formula & symmetry & case & theory & remark & result \\
\hline
clean TiN(100) & - & Al atom (bonded to 3 C, and to N of the surface) of intact adsorbed AlEt3, θ = 0.86 nm⁻² & RPBE ΔSCF on r2SCAN+rVV10 geometries & its lab check passed, but had no case like this; its calibration, in a metal, may not carry over; the hole is probably overscreened in this small cell & Al 2p3/2 core-level binding energy relative to E$_F$ (calibrated against one experimental peak) 73.36 eV \\
beta-silicon nitride & - & platinum dopant on a silicon site, q = -1, S = 1/2, approximately C1 symmetry & DD-PBE0 on HSE06 geometries & - & sum of N atomic spin populations 0.40 electrons; sum of Pt atomic spin populations 0.55 electrons; sum of Si atomic spin populations 0.05 electrons \\
Lu3Ni8Al & P63/mmc & r2SCAN structure & r2SCAN + SOC + Boltzmann transport with a constant mean free path & the same calculation in r2SCAN missed its lab check & ordinary R$_H$ at 295 K (H ∥ a, low-field limit, negative if electron-like) -0.940 ×10⁻¹⁰ m³/C; ordinary weak-field Hall coefficient at 295 K with the field along the c axis (negative for electron-like carriers) 12.8 ×10⁻¹⁰ m³/C; 295 K ordinary Hall coeff. (low field, avg. over directions, − for electrons, + for holes) 3.63 ×10⁻¹⁰ m³/C \\
amorphous indium gallium zinc oxide with an atomic ratio of In:Ga:Zn = 1:1:4 & - & Zn atom (bonded to 4 O at 1.94 to 2.14 Å), melt-quench model no. 2, without defects & r2SCAN with semicore states & such values missed their lab check; a learned potential made the glass & QCC C_Q for Zn-67 35.4 MHz \\
orthorhombic silicon carbodiimide nitride (Si$_2$CN$_4$) & Aea2, orthorhombic & arsenic at an interstitial site, at the chemical-potential limit giving the lowest formation energy, Δμ(As) = 0 eV (elemental reference) & r2SCAN with HSE06 band edges & a lower state may be missing; an unsure finite-size correction; not checked against measurements & defect formation energy ΔH$_D$,q (q = +3, E$_F$ = E$_V$) -0.44 eV; defect formation energy ΔH$_D$,q (q = +2, E$_F$ = E$_V$) 0.24 eV; defect formation energy ΔH$_D$,q (q = -3, E$_F$ = E$_V$) 16.10 eV \\
polar o-phase (Pca21) ZrO$_2$ containing uncompensated O vacancies at a site concentration of 3.12% & - & +2% biaxially strained single-domain (111) film, Zr$_{32}$O$_{62}$ cell, axes 1 and 3 along the long axis and the fluorite-referenced polarization, respectively & DFT (LDA) & not checked against measurements & stiffness coefficient C11 345 GPa; stiffness coefficient C22 361 GPa; stiffness coefficient C33 333 GPa; stiffness coefficient C23 115 GPa; stiffness coefficient C13 105 GPa; stiffness coefficient C12 136 GPa \\
interstitial O at the asymmetric 70° grain boundary (10 -6 -4 1)/(8 -6 -2 -9) in hcp Ru & - & site ranked 11 of 137 from the most stable by a learned potential, 0.99 solute atoms per nm² & r2SCAN + Landauer transport & this method missed its lab check on pure metals' clean boundaries & change in specific resistance relative to the clean grain boundary 0.066 fΩ m²; RA product 0.825 fΩ m²; electron reflection coefficient R (mean), (10 $\bar{6}$ $\bar{4}$ 1) side incidence 53.8 %; electron reflection coefficient R (mean), (8 $\bar{6}$ $\bar{2}$ $\bar{9}$) side incidence 59.3 %; area-normalized Landauer conductance 0.6854 ×10¹⁵ S/m² \\
CCH$_2$CH$_2$CHCCH$_2$CHC* dissociation to CCH$_2$CH$_2$CCCH$_2$CHC* + H* at the (211) surface of iridium & - & - & RPBE//rev-vdW-DF2 & - & transition-state energy relative to the adsorbed reactant 1.49 eV \\
unsupported (001) nanosheet comprising 8 cationic layers of m-ZrO$_2$ (P21/c) & - & in-plane lattice: relaxed, reference area: as cut, surfaces: bare & r2SCAN+rVV10 & not checked against measurements & average bond length of 2-fold coordinated surface O 2.01 Å; mean Bader charge q$_B$ of μ_2-O at the surface -1.26 e; average bond length of 3-fold coordinated surface O 2.08 Å; mean Bader charge q$_B$ of μ_3-O at the surface -1.31 e; average bond length of 4-fold coordinated surface O 2.23 Å; mean Bader charge q$_B$ of μ_4-O at the surface -1.38 e \\
CH$_3$CH$_2$CH$_3$(a) → CH$_3$CH$_2$CH$_2$(a) + H(a) on the Si-terminated (112) face of the tetragonal polymorph of WSi$_2$ & - & - & harmonic transition-state theory on RPBE//rev-vdW-DF2 & - & log10(k$_{rev}$/s⁻¹) at 300 °C, per site at unit coverages -6.7; log10 γ at 300 °C, γ = reaction probability per gas-surface collision -18.2 \\
4H-silicon carbide & - & oxygen dopant on a carbon site, 4H polytype, charge +1, spin 1/2, on the hexagonal site of C, about Cs symmetry, nucleus: Si with 4 C at 1.87 to 1.89 Å, 2.89 Å from the atom with the most spin, mean of 2 alike & r2SCAN on HSE06 geometries & - & integrated spin magnetization in the atom's Voronoi volume 0.027 electrons \\
gas-phase dissociative electron attachment e⁻ + AlMe2(dmae) → AlMe2⁻ + dmae & - & dmae: 2-dimethylaminoethoxo & r2SCAN-D4//ωB97X-D3(BJ) & not checked against measurements & thermodynamic energy threshold E$_{thr}$ at 0 K 4.70 eV \\
Mo(110), with half a layer of O in threefold hollows (2×1) & - & etch step HBr(g) → Br (on 3 Mo) + H (on 1 O) (HBr splitting its H-Br bond, starting over Mo and O), simulation cell with a 1.12 nm² cross-section parallel to the surface & RPBE//r2SCAN+rVV10 & not checked against measurements & adsorption energy of the reactant in the initial state, negative when bound 0.15 eV; ΔE$_{rxn}$ (separated reactants → product) -0.69 eV \\
a single Cu adatom on Ti(0001) under 3% of biaxial tension & - & - & DFT-PBEsol & not checked against measurements & lowest hopping diffusion barrier 0.037 eV \\
CH$_4$ on an unpassivated Ge(100) wafer surface, p(2×2) with buckled dimers & - & molecularly adsorbed at 0.78 per nm² & RPA@PBEsol//r2SCAN+rVV10 & this method missed its lab check & adsorbate binding energy E$_b$ (more negative = stronger binding) -0.12 eV \\
amorphous indium gallium zinc oxide with an atomic ratio of In:Ga:Zn = 4:1:1 & - & Ga atom (bonded to 5 O; 3.59 Å from the defect) at an O vacancy holding one H (charge -1; as H on metal; the missing O was bonded to 2 In, 1 Ga and 1 Zn; nearest metals Zn at 1.8 Å, In at 1.8 Å, Zn at 2.5 Å, In at 2.7 Å and In at 3.5 Å) & LAK on r2SCAN geometries & such values missed their lab check; a learned potential made the glass; it may ionize in a larger cell; metals trap two of the electrons, and in HSE06 such forms are almost never as stable as charge +1 & ⁷¹Ga quadrupolar coupling constant C_Q 15.7 MHz \\
H-covered Si(001)-2×1 with rebonded SB steps & - & reaction GeH4(g) + H* → GeH3* + H2(g) (exchange with a surface group; the molecule's Ge atom gives one of its own H atoms to the leaving group, and takes the surface's) at a surface Si atom that is rebonded to a step, cell cross-section 4.73 nm² parallel to the surface & ωB97M-V//r2SCAN+rVV10 with a CCSD(T) cluster correction & not checked against measurements & E$_a$ from the adsorbed state 2.17 eV; ΔE$_{TS}$ with reactants at infinite separation as reference 1.90 eV; reverse activation barrier measured from the adsorbed final state 2.19 eV; overall energy barrier including desorption (largest rise from any state to a later one) 2.17 eV \\
La-doped antipolar orthorhombic Pbca HfO$_2$ with 12.5% La on the cation sites and 3.12% charge-compensating O vacancies on the O sites & - & zero pressure, one Hf$_{28}$La$_4$O$_{62}$ SQS & DFT-r2SCAN & not checked against measurements & smallest of the three pseudocubic lattice parameters 5.072 Å; second-longest pseudocubic lattice parameter 5.158 Å; long-axis lattice parameter of the pseudocubic cell 5.289 Å \\
an O vacancy with added 2 F near the interface of amorphous SiO2 on amorphous InGaZnO4 (model 2) & - & 6.6 Å into the amorphous InGaZnO4 from interface 1 & DFT-r2SCAN & one site in one model; a nearby site is lower; a lower state of another sort isn't counted; a lower structure may be missing; not checked against measurements & reaction energy for defect passivation using F$_2$ molecules as source or sink of atoms, Fermi level at the middle of the amorphous InGaZnO$_4$ band gap (exothermic negative) -7.40 eV; passivation reaction energy using 2 HF as the source and giving off H$_2$ (negative for exothermic), with E$_F$ at mid-gap of amorphous InGaZnO$_4$ -1.77 eV \\
polar o-Hf$_{0.5}$Zr$_{0.5}$O$_2$ with 6.25% of the cations replaced by Gd and 1.56% of the O sites left vacant as compensation & - & (111)-oriented film at +3% epitaxial strain, biaxial, one Hf$_{15}$Zr$_{15}$Gd$_2$O$_{63}$ special quasirandom structure, uniform switching through the t-phase & r2SCAN+rVV10 & not checked against measurements & activation barrier for ferroelectric switching 18.3 meV per formula unit; energy difference between the reversed and initial states at fixed dopant positions 10.8 meV per formula unit; spontaneous polarization P$_s$ (half the switched charge along c) 37.4 μC cm⁻²; spontaneous polarization in the film thickness direction 21.0 μC cm⁻² \\
gamma-CuTi & - & J ∥ [100] on (001), single crystal, Fuchs-Sondheimer-type diffuse surfaces with p = 0 & r2SCAN + a Boltzmann size-effect model & not checked against measurements; its bulk resistivity comes from a calculation that missed its lab check & resistivity at 295 K for a film thickness of 5 nm 22.5 uOhm cm; resistivity at 295 K for a film thickness of 10 nm 19.4 uOhm cm; resistivity at 295 K for a film thickness of 20 nm 17.7 uOhm cm \\
elementary step SiHN(C(CH$_3$)(NCH$_3$))(CH$_3$)* → SiH* + Me-amd* over Si-terminated IrSi(011) in the b < a < c setting & - & Me-amd: N,N'-dimethylacetamidinate & rev-vdW-DF2 & not checked against measurements & reaction energy with each species adsorbed separately 0.41 eV \\
gas-phase reaction Zr(NEt2)(OMe)3 → ZrH(OMe)3 + EtN=CHMe & - & - & ωB97M-V//PBE0-D3(BJ) & not checked against measurements & 298 K reaction enthalpy 166.0 kJ mol⁻¹; Gibbs free energy of reaction at 298 K and 1 bar 113 kJ mol⁻¹; Gibbs free energy of reaction at 500 K and 1 bar 74 kJ mol⁻¹; Gibbs free energy of reaction at 700 K and 1 bar 34 kJ mol⁻¹ \\
scission of CH$_3$N(CH$_3$)CH$_2$C(CH$_3$)O* into CH$_3$N(CH$_3$)CH$_2$C(CH$_2$)O* and H* on the (100) face of the δ phase of Ni$_2$Si terminated by Ni (axes b < a < c) & - & - & RPBE//rev-vdW-DF2 & - & transition-state energy relative to the adsorbed reactant 0.71 eV; saddle-point energy with respect to the gaseous reactant 0.18 eV \\
surface reaction SiH$_3$OC(CH$_3$)(CHC(CH$_3$)(O))(ads) → SiH$_2$OC(CH$_3$)(CHC(CH$_3$)(O))(ads) + H(ads) on CsCl-type RuSi(110) with Ru/Si termination & - & - & rev-vdW-DF2 & not checked against measurements; a lower, chelated state may have been missed & reaction energy with each species adsorbed separately -0.12 eV \\
a-SiO$_2$ (4.1 OH/nm²) & - & reaction O-H* + Si2H6 → O-SiH2(SiH3)* + H2 (first ligand exchange), calculated in a cell of 1.45 square nanometers & transition-state theory on r2SCAN+rVV10 & this method missed its lab check on barriers; one patch of a glass that a learned potential made & log10 of the rate constant (s⁻¹) for reaction from the adsorbed state at 300 °C -1.8; log10 of the rate constant (s⁻¹) for reaction from the adsorbed state at 400 °C 0.0 \\
reaction Al(CH3CH(CH2)CH3)2(N(CH3)2)* → Al(CH3CH(CH2)CH3)(N(CH3)2)* + CH3CH(CH2)CH3* on Al-terminated γ-TiAl(110) & - & - & rev-vdW-DF2 & this method puts whole depositions too far uphill & reaction energy with each species adsorbed separately -0.29 eV \\
EtSH adsorbed on bare wurtzite ZnO(10-10) & - & coverage 0.75 per nm², reacted: split into C2H5S (on Zn) and H (on O), 1 S-H bond opened & RPBE-D3//r2SCAN+rVV10 & not checked against measurements; other products may be lower & reactive adsorption energy relative to the gas-phase molecule (negative = exothermic) -1.76 eV \\
polar o-Hf$_{0.5}$Zr$_{0.5}$O$_2$ with 6.25% of the cations replaced by Ge & - & (001)-oriented film, ε = -3% (biaxial), one Hf$_{15}$Zr$_{15}$Ge$_2$O$_{64}$ special quasirandom structure, monodomain, x1 along the long cell axis, x3 along P referenced to fluorite & DFT-PBEsol & not checked against measurements & stiffness coefficient C11 443 GPa; stiffness coefficient C22 369 GPa; stiffness coefficient C33 378 GPa; stiffness coefficient C23 154 GPa; stiffness coefficient C13 136 GPa; stiffness coefficient C12 204 GPa \\
bare (010) surface plane of NiSi (Pnma indexing, shortest cell edge along b) & - & reaction aniline → C6H6N* + H* (by C-H scission), surface cell area 1.13 nm², p = 10 Pa & transition-state theory on r2SCAN+rVV10 & this method missed its lab check on sticking probabilities; assumes that the H is carried off; the slab has a lower form; with estimated vibrations & log10 of the site-normalised net rate (s⁻¹) at 150 °C, parallel reactions not considered -1.8; log10 of the site-normalised net rate (s⁻¹) at 250 °C, parallel reactions not considered 1.0; log10 of the site-normalised net rate (s⁻¹) at 350 °C, parallel reactions not considered 2.9; log10 of the site-normalised net rate (s⁻¹) at 450 °C, parallel reactions not considered 3.8 \\
lithium- and hafnium-codoped wurtzite GaN, with 8.33% and 16.7% of cation sites occupied, respectively & - & zero pressure, one Ga$_{36}$Hf$_8$Li$_4$N$_{48}$ SQS & DFT-PBEsol & not checked against measurements & longitudinal wave velocity along the c axis at constant electric displacement 6.25 km/s \\
the reaction CH3CH2CH2CH* → CH3CH2CH2C* + H* on Si-terminated CoSi2(111) & - & - & r2SCAN+rVV10//rev-vdW-DF2 & the same calculation in rev-vdW-DF2 missed its lab check & transition-state energy relative to the adsorbed reactant 1.35 eV \\